HSEsol run on Mn2Zr2CSn2 (I4/mmm) finished: density of states within about 0.2 eV of the Fermi energy = 0.337 states/eV per atom, DOS spin polarization near EF = -43.67 %, largest local magnetic moment (spin contribution) = 3.483 μ_B
HSE run on Zr4SnC2Se (P-6m2), biaxially strained by -2.25% in the (0001) plane finished: density of states within about 0.2 eV of the Fermi energy = 0.286 states/eV per atom, elastic strain energy = 16.14 meV/atom, average in-plane stress (tensile positive) = -6.714 GPa
r2SCAN+D3(BJ) run on 1T-TaS2, uniaxially strained by -2.25% along [11-20], zero transverse strain finished: density of states within about 0.2 eV of the Fermi energy = 0.466 states/eV per atom, average band velocity magnitude at EF = 5.625 10⁵ m/s, elastic strain energy = 5.865 meV/atom, uniaxial stress (tension positive) = -4.357 GPa
DFT-LDA run on U2Rh2Ga (P4/mbm) finished: density of states within about 0.2 eV of the Fermi energy = 2.154 states/eV per atom, DOS spin polarization near EF = 38.38 %, largest local magnetic moment (spin contribution) = 0.674 μ_B
rSCAN run on Ca2SnPbAsP (P4mm) finished: density of states within about 0.2 eV of the Fermi energy = 0.225 states/eV per atom
r²SCAN run on MgSc2N (P63/mmc), +1.5% biaxial strain in the (0001) plane finished: density of states within about 0.2 eV of the Fermi energy = 0.956 states/eV per atom, elastic strain energy = 5.273 meV/atom, average in-plane stress (tensile positive) = 3.227 GPa
GGA-PBEsol run on MgAu5P (P4/mmm) finished: density of states within about 0.2 eV of the Fermi energy = 0.334 states/eV per atom
DFT-LDA run on Pt2In (P6_3/mmc), (0001) in-plane biaxial strain of +2%, no out-of-plane cell relaxation finished: density of states within about 0.2 eV of the Fermi energy = 0.369 states/eV per atom
vdW-DF2 run on La2Mo2C3 (C2/m) finished: density of states within about 0.2 eV of the Fermi energy = 0.444 states/eV per atom
SCAN run on Hf2ZrTiN4 (C2/m), (100) in-plane biaxial strain of +3%, no out-of-plane cell relaxation finished: density of states within about 0.2 eV of the Fermi energy = 0.389 states/eV per atom
GGA-PBEsol run on B4N2PSb (Cm) finished: density of states within about 0.2 eV of the Fermi energy = 0.142 states/eV per atom
GGA-PBEsol run on Ba2IrRhAs2F2 (P-4m2) finished: density of states within about 0.2 eV of the Fermi energy = 0.480 states/eV per atom
WC run on CuAl2-type Cr2B finished: density of states within about 0.2 eV of the Fermi energy = 0.877 states/eV per atom
OFR2 run on Au2In4Sb (I4mm) finished: density of states within about 0.2 eV of the Fermi energy = 0.406 states/eV per atom
r²SCAN run on Co5Ni3Ag2 (Amm2), on the lattice of Co5Ni3Cu2 finished: density of states within about 0.2 eV of the Fermi energy = 0.894 states/eV per atom, DOS spin polarization near EF = -71.37 %, largest local magnetic moment (spin contribution) = 1.858 μ_B
GGA-PBEsol run on Ge2PbC2 (Ima2), on the lattice of Ge2SnC2 finished: density of states within about 0.2 eV of the Fermi energy = 0.362 states/eV per atom
r²SCAN run on Sc2Rh4Cu2B (I4/mmm) finished: density of states within about 0.2 eV of the Fermi energy = 0.252 states/eV per atom
GGA-PBEsol run on YNiGe2 (Cmcm) finished: density of states within about 0.2 eV of the Fermi energy = 0.410 states/eV per atom
HISS run on InBN2 (P-3m1) finished: density of states within about 0.2 eV of the Fermi energy = 0.168 states/eV per atom
WC run on GaBSi4Sb2 (I-4) finished: density of states within about 0.2 eV of the Fermi energy = 0.069 states/eV per atom
GGA-PBEsol run on Ru2Ir3Co (Amm2), -2% uniaxial strain along [100] finished: density of states within about 0.2 eV of the Fermi energy = 1.036 states/eV per atom, DOS spin polarization near EF = 0.99 %, largest local magnetic moment (spin contribution) = 0.786 μ_B, elastic strain energy = 9.349 meV/atom, uniaxial stress (tension positive) = -11.29 GPa
LDA (VWN) run on V3Mo5 (Im-3m) finished: density of states within about 0.2 eV of the Fermi energy = 0.552 states/eV per atom
DFT-LDA run on MoNi2Zn (P4/mmm) finished: density of states within about 0.2 eV of the Fermi energy = 0.682 states/eV per atom, average band velocity magnitude at EF = 3.731 10⁵ m/s
rVV10 run on VTaCSe2 (P3m1) finished: density of states within about 0.2 eV of the Fermi energy = 0.252 states/eV per atom